{"compound": "the reaction H2* → 2 H* on Al/Ir-terminated IrAl(110) precovered with 8.8 CH3 per nm²", "system": "1.02 nm² cell", "method": "rev-vdW-DF2", "remark": "not checked against measurements", "ΔE of reaction with adsorbates at infinite separation [eV]": -0.66}
{"compound": "intermediate of the gas-phase ligand exchange Ru(acac)2(CO)2 + AlH3 → RuH(acac)(CO)2 + AlH2(acac)", "system": "singlet, with both the old and the new bonds; acac: acetylacetonate", "method": "r2SCAN-D4//ωB97X-D3(BJ)", "remark": "not checked against measurements", "H_rel (298 K, separated reactants as zero) [kJ mol⁻¹]": -165.8}
{"compound": "an extra Br atom in amorphous Ta36Si14N50", "system": "in one cell, at the most stable site, with nearby atoms Ta 2.74, N 2.83, Si 2.86, Ta 2.88, N 2.94, Ta 2.95, N 3.00, Ta 3.06, Ta 3.14, Ta 3.46 Å away", "method": "r2SCAN meta-GGA", "remark": "a most stable site has a host atom moved to another place, and a lower one may have been missed; a learned potential made the glass", "Br net atomic charge (Bader partitioning) [e]": -0.64, "approximate V̄_Br per atom [Å3]": 2.6, "maximum host-atom displacement (Si atom) [angstrom]": 2.00}
{"compound": "Ca-deficient perovskite CaTiO₃ with 1 Ca-site vacancy and 2 Ca-site Bi per 8 f.u.", "system": "lowest-energy configuration found, zero stress, space group Pm, pseudocubic axes with a ≤ b ≤ c", "method": "PBEsol on r2SCAN+rVV10 geometries", "remark": "not checked against measurements", "average Born effective charge of Bi along the a axis [e]": 4.52, "mean Bi BEC along b [e]": 4.43, "Born effective charge along c averaged over all Bi ions [e]": 5.38, "average Born effective charge of Ca along the a axis [e]": 2.53, "mean Ca BEC along b [e]": 2.55, "Born effective charge along c averaged over all Ca ions [e]": 2.52}
{"compound": "a-GaZnO (Ga:Zn = 1:1)", "system": "O atom (bonded to 1 Ga and 2 Zn; 3.03 Å from the defect) at interstitial H (charge -1; as H on metal; nearest metals Zn at 1.6 Å, Zn at 1.8 Å, Ga at 3.1 Å, Ga at 3.2 Å and Zn at 3.3 Å)", "method": "r2SCAN meta-GGA", "remark": "not checked against measurements; a learned potential made the glass; usually not the lowest form at this charge; without the cell's charged background, about 0.2 eV higher per unit of positive charge; with the core hole its sign may differ", "initial-state O 1s core-level binding energy shift relative to the O average in the defect-free film [eV]": -0.36, "defect-induced initial-state shift in the O 1s binding energy of the same atom [eV]": -0.03}
{"compound": "gaseous W(CO)4(py)", "system": "name: tetracarbonyl(pyridine)tungsten", "method": "binary-encounter-Bethe (BEB) theory on Hartree-Fock orbitals with an ωB97M-V threshold", "remark": "not checked against measurements", "total EI cross section (50 eV) [Å²]": 25.3, "total EI cross section (70 eV) [Å²]": 27.5, "total EI cross section (100 eV) [Å²]": 27.4, "total EI cross section (200 eV) [Å²]": 22.6, "total EI cross section (500 eV) [Å²]": 13.7, "total EI cross section (1000 eV) [Å²]": 8.40}
{"compound": "wurtzite ZnO", "space_group": "P63mc", "system": "Ag on Zn's site next to Li on Zn's site, charge 0, spin 1, about Cs symmetry", "method": "r2SCAN on HSE06 geometries", "total silver spin population [electrons]": 0.53, "total lithium spin population [electrons]": 0.00, "total oxygen spin population [electrons]": 1.34, "total zinc spin population [electrons]": 0.12}
{"compound": "molybdenum phosphide MoP", "space_group": "#187", "system": "Ge solute, Δμi ≤ 0 and vacancy E_f ≥ 0 as the only bounds on the rich limits, no limits from other compounds", "method": "optB86b-vdW on r2SCAN geometries", "remark": "the same calculation in r2SCAN missed its lab check", "equilibrium activation energy Q for diffusion via P vacancies in the Mo-rich limit, measured from its lowest-energy site [eV]": 3.64, "Q (V_P mechanism, equilibrium, P-rich, from the most stable site) [eV]": 5.01}
{"compound": "a-SiO₂ with surface Si–CH₃ groups (4.1 nm⁻²)", "system": "one impact of a neutral 25 eV H atom, polar angle 0°, incoming line 0.98 Å from H (1.2 Å above top) and 1.54 Å from H (1.4 Å above top), 0 K substrate, depths below the host's highest atom, negative above it", "method": "r2SCAN molecular dynamics", "remark": "one trajectory, not a mean; a learned potential made the glass", "E_kin of the slab at 5.7 fs [eV]": 0.04, "E_kin of the slab at 6.6 fs [eV]": 0.06, "E_kin of the slab at 11.2 fs [eV]": 0.08, "E_kin of the slab at 15.9 fs [eV]": 0.11, "E_kin of the slab at 17.5 fs [eV]": 0.30, "E_kin of the slab at 19.3 fs [eV]": 0.92}
{"compound": "breaking of the Al-N bond in a cluster model of AlN, Al(OH)₂(H₂O)-NHAl(OH)₂(H₂O), on reaction with HCl in the aqueous phase", "system": "microsolvated by 3 additional H2O, c(preassociated etchant) = 1 mol/L, direct path without an adduct", "method": "r2SCAN-D4/SMD//B3LYP-D4", "remark": "this method missed its lab check; includes the metal's uptake of water; the metal may hold too few waters; forms with a further bridge, which can be much lower, were left out", "Gibbs energy change ΔG for forming the prereaction complex from the separated reactants at 25 °C [kJ mol⁻¹]": -42.7, "activation free energy with respect to the isolated reactants at 25 °C (Al–Cl formation with Al–N scission) [kJ mol⁻¹]": 15.9, "G(product complex) − G(separated reactants) at 25 °C [kJ mol⁻¹]": -80.1}
{"compound": "magnesium zinc selenide MgZn₃Se₄", "space_group": "#215", "system": "Sb-on-Zn substitution (Sb_Zn), ordered phase of the alloy", "method": "r2SCAN meta-GGA", "Bader charge of the Sb atom in charge state +2 [e]": 1.08, "Bader charge of the Sb atom in charge state +1 [e]": 1.01, "Bader charge of the Sb atom in charge state 0 [e]": 0.67, "Bader charge of the Sb atom in charge state -1 [e]": 0.44}
{"compound": "monoclinic ZrO₂", "system": "Nb–Si defect pair (Nb_Zr–Si_Zr), charge 0, spin 1/2, about C1 symmetry, nucleus: Si with 4 O at 1.64 to 1.72 Å, part of the defect, 3.8 Å from the atom with the most spin", "method": "PBEsol on HSE06 geometries", "remark": "the isotropic part lacks core polarization", "isotropic ²⁹Si hyperfine parameter A_iso [MHz]": -4.32, "axial spin-dipolar term b of the ²⁹Si A-tensor (A∥ = a_iso + 2b) [MHz]": -0.39}